Calculated properties

rVV10 predicts that S2 Se4 Sn1 Ti2 [#5] has a DOS within ~0.2 eV of EF of 0.338 states/eV per atom.

DFT-r2SCAN gives ordered Ga1.5Al0.5NSb [#25] (remark: without LO-TO splitting) a highest-frequency Γ mode without LO–TO splitting of 708 cm-1.

DFT-PBEsol predicts that BaNiO3 [P63mc] (+3% uniaxial strain along [11-20], other dimensions held) (remark: doubtful) has an average high-frequency dielectric constant of 6.205 and a static refractive index n(0) averaged over directions of 2.491.

LDA (VWN) gives Co1 Ge1 Si1 [#216] a DOS within ~0.2 eV of EF of 0.439 states/eV per atom and an average electron speed at the Fermi level of 6.403 10⁵ m/s.

DFT-HSE06 predicts that Fr2Na3ICl4 [Cm] (remark: doubtful: this method may have relaxed the cell to another structure than the given one) has a calculated band-gap energy of 5.0 eV.

GAM gives Ni2 Si2 Zr1 [#139] ((110) biaxial strain, ε∥ = -2.25%, ε⊥ = 0) a calculated band-gap energy of 0.0 eV.

PET-OMat-S (machine-learned potential) gives As1 Br4 I1 Sn4 [#8] an E_form of -0.6 eV atom⁻¹.

DFT-r2SCAN predicts that As1 Ca2 Sb1 Zn1 [#36] has a lowest optical-branch frequency at the BZ center (negative for an imaginary mode) of 60.71 cm-1.